TaSnSe₄ (space group P2/m)
functional: PBE+D3(BJ)
ΔH_f: -0.54 eV per atom

TiSbSe₂Te₂ (space group Pm)
functional: PBE+D3(BJ)
ΔH_f: -0.48 eV per atom

CdHg₄Se₅ (space group I4̄m2)
functional: PET-MAD-S 1.6 (machine-learned potential)
ΔH_f: -0.36 eV per atom

CaGe₂ (space group P3̄m1)
functional: LAK
remark: doubtful: it includes the strain energy of another functional's geometry
ΔH_f: -0.39 eV per atom

Hg₈SeSTe₆ (space group Amm2)
functional: PET-OMat-S (machine-learned potential)
ΔH_f: -0.15 eV per atom

Cd₄TeS₃ (space group Pm3̄m)
functional: GGA-PBE
remark: doubtful: it includes the strain energy of another functional's geometry
ΔH_f: -0.36 eV per atom

L12 Zr₃Al
functional: LDA
remark: doubtful: it includes the strain energy of another functional's geometry
ΔH_f: -0.33 eV per atom

CsRbO₂ (space group Pmmn)
functional: WC
remark: doubtful: it includes the strain energy of another functional's geometry
ΔH_f: -1.06 eV per atom